Ra2Ba4Au3Sb3 (Amm2) by r2SCAN+rVV10 => heat of formation -0.98 eV atom⁻¹
Be4P2S (I-4m2), (102) surface by r2SCAN (remark: may be polar) => surface energy σ 0.83 J m-2
PbYAuO5 (P4212), no spin by r2SCAN+rVV10 => calculated lowest direct bandgap 0.05 eV
CuMnSbO$_{4}$ (P2/m) by r2SCAN+U => heat of formation -1.47 eV atom⁻¹
Pr$_{4}$Mn$_{8}$GeSi$_{3}$C$_{4}$ (Pm) by PBEsol (remark: 4f moments left out; the magnetic order is undecided) => total magnetic moment per atom 0.02 μB per atom
Fe$_{4}$Ge$_{3}$ (P$\bar{3}$m1) by r2SCAN => energy relative to competing phases 46 meV atom⁻¹, E$_{coh}$ 4.34 eV atom⁻¹, density of states at the Fermi level 0.48 per eV per atom
CoMnSe$_{3}$ (P1) by r2SCAN+rVV10 => total magnetic moment per atom 0.20 μB per atom
BiCrGeO5 (P21/c) by r2SCAN+U+rVV10 (remark: the magnetic order is undecided) => maximum atomic magnetic moment μ$_{max}$ 2.42 Bohr magnetons, magnetisation μ$_{0M}$ 0.38 T, energy of the lowest non-ferromagnetic order relative to the ferromagnetic state 0.0 meV per magnetic atom
MnFe$_{4}$N$_{5}$ (I4/m) by r2SCAN => maximum atomic magnetic moment μ$_{max}$ 3.31 Bohr magnetons, magnetisation μ$_{0M}$ 0.00 T, unsigned degree of spin polarisation at E$_{F}$ 0.00 %, energy of the lowest non-ferromagnetic order relative to the ferromagnetic state -30 meV per magnetic atom
Ca$_{3}$As$_{2}$ (R$\bar{3}$c) by r2SCAN => shear modulus μ 18 GPa, modulus of elasticity in tension 48 GPa
ScIrO$_{4}$ (I4$_{1}$md) by r2SCAN => volumetric mass density 7.34 g cm⁻³, energy relative to competing phases 54 meV atom⁻¹, E$_{coh}$ 5.78 eV atom⁻¹
TbFe2Ge2 (No. 139) by r2SCAN => heat of formation -0.48 eV atom⁻¹
FeP$_{3}$N$_{6}$ (P6$_{3}$mc) by r2SCAN+rVV10 => total magnetic moment per atom 0.00 μB per atom
YCoHfN3 (Pnma) by r2SCAN (remark: the magnetic order is undecided) => total magnetic moment per atom 0.00 μB per atom
Na2BaIn4Bi2Sb2 (R-3m) by r2SCAN+rVV10 => B$_{0}$ 33 GPa
Y$_{5}$C (P6$_{3}$/mmc) by r2SCAN (remark: the magnetic order is undecided) => maximum atomic magnetic moment μ$_{max}$ 0.39 Bohr magnetons, magnetisation μ$_{0M}$ 0.03 T, unsigned degree of spin polarisation at E$_{F}$ 10 %, energy of the lowest non-ferromagnetic order relative to the ferromagnetic state -12 meV per magnetic atom
SrNbWTe$_{5}$ (P$\bar{1}$) by r2SCAN => heat of formation -0.69 eV atom⁻¹
BaGa$_{2}$GeTe$_{5}$ (Pc) by r2SCAN => total magnetic moment per atom 0.00 μB per atom
Sc2WFeOs4B2 (P4/mbm) by r2SCAN => B$_{0}$ 266 GPa
V2RuAg (P4/nmm) by r2SCAN => volume per atom 14.4 Å³/atom
SrScCoRuAg (P2$_{1}$/m) by r2SCAN (remark: the magnetic order is undecided) => total magnetic moment per atom 0.30 μB per atom
Cu9CoO5 (P2/c) by r2SCAN+rVV10 => heat of formation -0.46 eV atom⁻¹
SrRuO$_{5}$ (P2$_{1}$/c) by r2SCAN (remark: the magnetic order is undecided) => total magnetic moment per atom 0.14 μB per atom
LuFeC2 (Amm2) by PBEsol => heat of formation -0.33 eV atom⁻¹
Cu$_{2}$ScO$_{4}$ (I4$_{1}$/a) by r2SCAN => volume per atom 9.9 Å³/atom
ZrN (P63/mmc) by r2SCAN => total magnetic moment per atom 0.00 μB per atom
CaY$_{2}$Te$_{4}$ (P2/m) by HSE06 => calculated lowest direct bandgap 1.22 eV, calculated band gap with SOC 0.91 eV
NiPt$_{2}$CuGe$_{4}$ (P2/m) by r2SCAN+rVV10 => total magnetic moment per atom 0.00 μB per atom
Sr$_{3}$BiO$_{5}$ (Pm) by r2SCAN => volumetric mass density 5.90 g cm⁻³, E$_{coh}$ 4.84 eV atom⁻¹
Ru$_{2}$O$_{3}$ (R$\bar{3}$c) by r2SCAN => volumetric mass density 7.94 g cm⁻³, energy relative to competing phases 151 meV atom⁻¹, E$_{coh}$ 5.15 eV atom⁻¹
CrAgAl$_{2}$ (P4/nmm) by r2SCAN => heat of formation -0.10 eV atom⁻¹
CoPt$_{4}$Be$_{3}$ (I4/mmm) by r2SCAN => total magnetic moment per atom 0.00 μB per atom